## Ta2NbGe6 (space group C222)
MACE-MPA-0 (machine-learned potential) results
remark: without LO-TO splitting
top zone-centre optical mode: 248 cm⁻¹

## S$_{3}$Se$_{2}$Zn$_{5}$ (space group Cm), neutral selenium self-interstitial, vs. pure elements, 30 atoms/cell
PBE results
formation energy: 2.40 eV

## O$_{4}$TiV (space group Cmmm)
PBE results
a-axis length: 6.528 Å
b: 6.587 Å
cell length c: 2.911 Å
D$_{calc}$: 4.319 g/cc
average distance from each atom to its closest neighbor: 1.940 Å
smallest interatomic separation: 1.933 Å

## LiBaP (space group P31m), C substituting for P (next to 3 Ba and 6 Li), 1 in 9
PBEsol results
total spin moment m$_{s}$ of the cell: 1 μ_B